Computed values

At the the study of doping limits (r2SCAN+rVV10, against HSE06's band edges) level, InZnGeAs$_{3}$ (#8) shows an upper limit of the Fermi level under n-type doping, measured down from the CBM of -0.25 eV and an E$_{pin}$(p-type) − E$_{VBM}$ of -0.25 eV.

According to HSE06, CuAuAl2O4 (P-6m2) has a computed E$_{g}$ of 2.22 eV.

According to PET-MAD corrected by r2SCAN, by classical dynamics, orthorhombic Ag2SO4 (Fddd) (element: Ag, temperature: 600, vacancies: 0) (remark: an upper limit) has a log₁₀ D*_Ag (600 K, perfect crystal, value or upper limit) of -7.80 log₁₀ of cm²/s and a log10 partial ionic conductivity of silver at 600 K with no defects introduced (DFT-corrected force-field MD, value or upper bound) of -3.00 S/cm.

At the r2SCAN level, SrPb2NdGaTi3O12 (P1) shows an atomic volume of 12.8 Å³/atom.

At the HSE06 level, Hf$_{2}$Ga$_{4}$Sc$_{3}$NaN$_{10}$ (#160) shows a computed E$_{g}$ of 0.00 eV.

At the r2SCAN+rVV10 level, GaAlS3 (P-3m1) shows a modulus of rigidity (G) of 24 GPa and an elastic modulus (E) of 61 GPa.

According to r2SCAN, TiTaWC3 (Cmcm) has a bulk elastic modulus of 335 GPa.

At the r2SCAN+rVV10 level, NiCs$_{2}$O$_{2}$ (#139) shows a max. atomic moment of 1.26 Bohr magnetons, a saturation magnetisation μ_0M_s of 0.00 T and a lowest energy among non-FM spin configurations, referenced to FM of -5 meV per magnetic atom.

According to LDA, ZrTiC2 (R-3m) has a bulk elastic modulus of 260 GPa.

According to r2SCAN+D4, Ra$_{2}$P (#122) has a formation enthalpy of -0.87 eV per atom.

According to r2SCAN+rVV10, CsOH·3H$_{2}$O (#14) has a D$_{calc}$ of 2.78 g/cc, a formation energy with respect to competing phases of -7 meV/atom and a cohesive energy of 3.60 eV per atom.

According to r2SCAN+rVV10, GdAs$_{31}$Te$_{16}$Se$_{32}$ (#8) has a bulk elastic modulus of 27 GPa.

According to PBEsol, Zr$_{4}$CsN$_{5}$ (#166) has a D$_{calc}$ of 6.84 g/cc, a formation energy with respect to competing phases of 18 meV/atom and a DOS(E$_{F}$) of 0.21 per eV per atom.

According to r2SCAN+rVV10, Hf$_{9}$C$_{8}$O$_{2}$ (#166) has a D$_{calc}$ of 12.39 g/cc, a formation energy with respect to competing phases of 55 meV/atom, a cohesive energy of 8.21 eV per atom and a DOS(E$_{F}$) of 0.08 per eV per atom.

At the HSE06 level, TeS$_{2}$ (#164) shows a computed E$_{g}$ of 0.61 eV.

At the r2SCAN+rVV10 level, Pa$_{3}$TlO$_{8}$ (#166) shows a formation enthalpy of -3.51 eV per atom.

At the HSE06 level, CaFe2O4-type Gd$_{2}$BaO$_{4}$ shows a computed direct gap E$_{g}$^dir of 4.68 eV and a computed E$_{g}$^SOC of 4.66 eV.

At the r2SCAN level, the (10-1) surface of Li18Cd11Sn9SbHS39 (P1) (remark: perhaps lowered by a distortion) shows an E$_{surf}$ of 0.48 J m-2.

According to r2SCAN+rVV10, Pd$_{2}$SbTe$_{3}$ (#8) has a net magnetic moment μ of 0.00 μB per atom.

At the PBEsol level, the (100) surface of AlHf$_{2}$Ge (#38) shows an E$_{surf}$ of 1.99 J m-2.

According to HSE06, Al2BiAs (I-42d) has a computed E$_{g}$ of 1.40 eV.

At the r2SCAN level, Ir$_{3}$Ag$_{2}$Te$_{9}$ (#63) shows a D$_{calc}$ of 8.87 g/cc, a formation energy with respect to competing phases of 172 meV/atom, a cohesive energy of 3.49 eV per atom and a DOS(E$_{F}$) of 0.50 per eV per atom.

At the r2SCAN level, the (20$\bar{2}$1) surface of W$_{4}$HfC$_{5}$ (#194) shows an E$_{surf}$ of 3.38 J m-2.

At the HSE06, as a correction to r2SCAN+rVV10 level, the (010) surface of CsCu2TaS4 (Ama2) shows a HSE06-calculated ionization energy (IE) of 4.92 eV and an EA (HSE06, most stable surface) of 1.76 eV.

According to r2SCAN+rVV10, SnSb$_{2}$O$_{8}$H$_{2}$ (#12) has a D$_{calc}$ of 5.94 g/cc, a formation energy with respect to competing phases of 40 meV/atom and a cohesive energy of 4.27 eV per atom.

According to r2SCAN, the (010) surface of ThP$_{2}$O$_{7}$ (#19) has an ionisation energy of 7.43 eV.

According to r2SCAN, the (110) surface of Cs$_{3}$Ge$_{13}$Si$_{4}$ (#227) has an E$_{surf}$ of 0.41 J m-2.

At the r2SCAN level, CsB4O6 (R-3c) shows a computed direct gap E$_{g}$^dir of 3.26 eV.

According to r2SCAN, MoHf$_{3}$Sc$_{2}$N$_{6}$ (#12) has a D$_{calc}$ of 9.92 g/cc, a formation energy with respect to competing phases of 4 meV/atom, a cohesive energy of 6.96 eV per atom and a DOS(E$_{F}$) of 0.02 per eV per atom.

At the r2SCAN+rVV10 level, ordered Ba$_{0.75}$Sr$_{0.25}$O$_{2}$ (#13) shows a bulk elastic modulus of 83 GPa.

According to PBEsol, Au$_{2}$Ta (#180) has a D$_{calc}$ of 18.50 g/cc, a formation energy with respect to competing phases of 123 meV/atom and a DOS(E$_{F}$) of 0.83 per eV per atom.

According to r2SCAN, Ga$_{2}$IrCo$_{3}$Ta$_{2}$ (#115) has a mean energy for a set of vacant lattice sites of 1.06 eV.